Computed values

We ran r2SCAN+rVV10 on an inhibitor layer of trimethoxy(propyl)silane (bound by Si(nPr)(OMe)3 → SiC5H13O2* + CH2O* + ½ H2) on bare W(110) surface (simulation cell cross-section 1.48 nm²) (remark: this method missed its lab check on layers' densities and losses) and found that its saturation coverage θ_sat (filled until no sites remain or further molecules gain over 1.8 eV less than the first) is 2.0 molecules per nm². We ran r2SCAN+rVV10 on an inhibitor layer of ethanol (bound by EtOH + OH* → C2H5O* + H2O) on Cu2O(100) with 5.6×10¹⁴ cm⁻² bridging OH (copper native oxide model) (simulation cell cross-section 1.43 nm²) (remark: this method missed its lab check on layers' densities and losses) and found that its saturation coverage θ_sat (filled until no sites remain or further molecules gain over 0.5 eV less than the first) is 5.6 molecules per nm². When an inhibitor layer of aniline (bound by aniline → C6H6N* + ½ H2) on bare Mo(110) surface (simulation cell cross-section 1.54 nm²) is calculated with rev-vdW-DF2//r2SCAN+rVV10 (remark: r2SCAN+rVV10 missed its lab check on layers' densities and losses), the saturation coverage θ_sat (filled until no sites remain or further molecules gain over 2.0 eV less than the first) is 2.6 molecules per nm². We ran rev-vdW-DF2//r2SCAN+rVV10 on an inhibitor layer of p-toluidine (bound by toluidine + OH* → C7H8N* + H2O) on amorphous SiO2 with 4.1×10¹⁴ OH/cm² (simulation cell cross-section 1.45 nm²) (remark: r2SCAN+rVV10 missed its lab check on layers' densities and losses; one patch of a glass that a learned potential made; the full layer is unfavourable at 200 °C and 100 Pa; the slab has a lower form; this layer may not form) and found that its saturation coverage θ_sat (filled until no sites remain or further molecules gain over 0.5 eV less than the first) is 3.4 molecules per nm². When an inhibitor layer of pyridine (bound by pyridine → pyridine*) on amorphous Al2O3 with 7.2×10¹⁴ OH/cm² (simulation cell cross-section 1.11 nm²) is calculated with HSE06-D3(BJ)//r2SCAN+rVV10 (remark: r2SCAN+rVV10 missed its lab check on layers' densities and losses; one more molecule would fit; one patch of a glass that a learned potential made; the slab has a lower form), the saturation coverage θ_sat (filled until no sites remain or further molecules gain over 0.5 eV less than the first) is 1.8 molecules per nm². We ran rev-vdW-DF2//r2SCAN+rVV10 on an inhibitor layer of 1,2-ethanedithiol (bound by ethanedithiol → C2H5S2* + ½ H2) on bare Ru(0001) (1.57 nm² cell) (remark: r2SCAN+rVV10 missed its lab check on layers' densities and losses) and found that its saturation coverage θ_sat (filled until no sites remain or further molecules gain over 2.0 eV less than the first) is 3.8 molecules per nm². We ran HSE06-D3(BJ)//r2SCAN+rVV10 on an inhibitor layer of imidazole (bound by imidazole → C3H3N2* + H*, opening a bond of the surface) on amorphous Si3N4 with 4.3 NH2 and 4.3 NH per nm² (1.16 nm² cell) (remark: r2SCAN+rVV10 missed its lab check on layers' densities and losses; one more molecule would fit; one patch of a glass that a learned potential made; sensitive to the site; the slab has a lower form; this layer may not form) and found that its saturation coverage θ_sat (filled until no sites remain or further molecules gain over 0.7 eV less than the first) is 1.7 molecules per nm². We ran RPBE//r2SCAN+rVV10 on an inhibitor layer of aniline (bound by aniline → aniline*) on bare Pt(111) surface (simulation cell cross-section 1.67 nm²) (remark: r2SCAN+rVV10 missed its lab check on layers' densities and losses) and found that its saturation coverage θ_sat (filled until no sites remain or further molecules gain over 1.0 eV less than the first) is 2.4 molecules per nm². When an inhibitor layer of (dimethylamino)trimethylsilane (bound by SiMe3(NMe2) → SiC5H14N* + ½ H2) on pristine NiSi(010) in the Pnma setting, where b is the smallest lattice parameter (simulation cell cross-section 1.13 nm²) is calculated with optB88-vdW//r2SCAN+rVV10 (remark: r2SCAN+rVV10 missed its lab check on layers' densities and losses; another form might fill its gaps; the full layer is bonded otherwise than a lone molecule; the slab has a lower form), the saturation coverage θ_sat (filled until no sites remain or further molecules gain over 0.5 eV less than the first) is 0.9 molecules per nm². We ran optB88-vdW//r2SCAN+rVV10 on an inhibitor layer of trimethoxy(phenyl)silane (bound by SiPh(OMe)3 → SiC8H11O2* + CH3O*) on clean TiN(100) (simulation cell cross-section 1.78 nm²) (remark: r2SCAN+rVV10 missed its lab check on layers' densities and losses; the full layer's count is a toss-up) and found that its saturation coverage θ_sat (filled until no sites remain or further molecules gain over 0.5 eV less than the first) is 1.7 molecules per nm². We ran HSE06-D3(BJ)//r2SCAN+rVV10 on an inhibitor layer of 3-hexyne (bound by hexyne + H* → C6H11*) on amorphous TiO2 with 4.1×10¹⁴ OH/cm² (simulation cell cross-section 1.46 nm²) (remark: r2SCAN+rVV10 missed its lab check on layers' densities and losses; one patch of a glass that a learned potential made; sensitive to the site) and found that its saturation coverage θ_sat (filled until no sites remain or further molecules gain over 0.7 eV less than the first) is 2.7 molecules per nm². We ran HSE06-D3(BJ)//r2SCAN+rVV10 on an inhibitor layer of HCOOH (bound by HCOOH + OH* → CHO2* + H2O) on amorphous HfO2 with 6.7 OH per nm² (1.19 nm² cell) (remark: r2SCAN+rVV10 missed its lab check on layers' densities and losses; one patch of a glass that a learned potential made) and found that its saturation coverage θ_sat (filled until no sites remain or further molecules gain over 1.0 eV less than the first) is 6.7 molecules per nm². We ran r2SCAN+rVV10 on an inhibitor layer of butanal (bound by butanal + H* → C4H9O*) on Si(100)-(2×1), with one H on each dimer atom (1.18 nm² cell) (remark: this method missed its lab check on layers' densities and losses; this layer may not form) and found that its saturation coverage θ_sat (filled until no sites remain or further molecules gain over 0.5 eV less than the first) is 6.8 molecules per nm². When an inhibitor layer of acetylacetone (enol) (bound by Hacac + OH* → C5H7O2* + H2O) on disordered RuO2 layer on Ru(0001), with 3.8 OH per nm² (a model of ruthenium's native oxide) (1.57 nm² cell) is calculated with rev-vdW-DF2//r2SCAN+rVV10 (remark: r2SCAN+rVV10 missed its lab check on layers' densities and losses; its electronic state is in doubt; one patch of a glass that a learned potential made; sensitive to the site), the saturation coverage θ_sat (filled until no sites remain or further molecules gain over 1.2 eV less than the first) is 2.5 molecules per nm². We ran optB88-vdW//r2SCAN+rVV10 on an inhibitor layer of 3-hexyne (bound by hexyne + H* → C6H11*) on native cobalt oxide, modelled as wurtzite CoO(0001) with 5.7 bridging OH/nm² (simulation cell cross-section 1.40 nm²) (remark: r2SCAN+rVV10 missed its lab check on layers' densities and losses; this layer may not form; this method nearly closes the oxide's gap) and found that its saturation coverage θ_sat (filled until no sites remain or further molecules gain over 0.5 eV less than the first) is 2.8 molecules per nm². We ran r2SCAN+rVV10 on an inhibitor layer of butylamine (bound by BuNH2 → C4H10N* + ½ H2) on bare Cu(111) surface (simulation cell cross-section 1.48 nm²) (remark: this method missed its lab check on layers' densities and losses; the full layer is unfavourable at 200 °C and 100 Pa) and found that its saturation coverage θ_sat (filled until no sites remain or further molecules gain over 0.5 eV less than the first) is 6.1 molecules per nm².